| crystal | symmetry | case | functional | result |
|---|---|---|---|---|
| monoclinic barium tin oxide (Ba2Sn3O8) | P2_1/m, monoclinic | gap: HSE06, wavelength: 589, thickness: 500 | an independent-particle absorption spectrum (r²SCAN, shifted to HSE06's gap) | calculated optical absorption edge minus bandgap 0.25 eV; RI at 589 nm 1.83; 589 nm birefringence 0.064 |
| rhombohedral barium hypomanganate | R-3m, rhombohedral | gap: own, wavelength: 589, thickness: 500 | r²SCAN+U | calculated optical absorption edge minus bandgap 0.04 eV; calculated Kane energy at the minimum direct band gap 0.08 eV; RI at 589 nm 2.39; 589 nm birefringence 0.005 |
| ilmenite-type zinc metatitanate | - | - | an independent-particle absorption spectrum (r²SCAN+rVV10, shifted to HSE06's gap) | calculated optical absorption edge minus bandgap 0.11 eV; 589 nm birefringence 0.163; RI at 589 nm 2.27 |
| La4Ti3O12 | R-3 | - | an independent-particle absorption spectrum (r²SCAN, shifted to HSE06's gap) | calculated optical absorption edge minus bandgap 0.06 eV; 589 nm birefringence 0.129; RI at 589 nm 2.30 |